Simulation summary

1. Si(100)(2×1)-F, one F atop each dimer atom, etch step (*Si)2(*SiF)Si• + SF6(g) → (*Si)2(*SiF)SiF + SF5(g) (the dangling bond taking F from SF6), 1.18 nm² cell: r2SCAN+rVV10 (remark: not checked against measurements) adsorption energy E_ads prior to reaction, with negative values for exothermic adsorption -0.31 eV, energy of reaction between the separated reactants and the separated products -1.35 eV
2. Ru(0001) with O adatoms occupying one in four hcp hollows in a (2×2) array, reaction Ru(dmbd)(CO)3 → C9H9O3Ru* + H* (dissociative adsorption; dmbd = 2,3-dimethylbutadiene), 1.01 nm² cell: rev-vdW-DF2//r2SCAN+rVV10 (remark: not checked against measurements) E_ads of the unreacted molecule (negative = bound) -3.09 eV, energy of the product relative to the separated reactants -1.57 eV
3. clean W(110), etch step SF6(g) → 3 F (each on 1 W) + SF3 (near the surface, with no covalent bond to it), where the SF3 is held as a cation (SF6 breaking its S-F bond), 1.13 nm² cell: RPBE//r2SCAN+rVV10 (remark: not checked against measurements) adsorption energy E_ads prior to reaction, with negative values for exothermic adsorption 0.17 eV, E(product) − E(separated reactants) -3.65 eV
4. bare Ir(111), reaction WCl5 → WCl4* + Cl* (dissociative adsorption), 1.02 nm² cell: r2SCAN+rVV10 (remark: not checked against measurements) E_ads of the unreacted molecule (negative = bound) -3.77 eV, energy of the product relative to the separated reactants -3.97 eV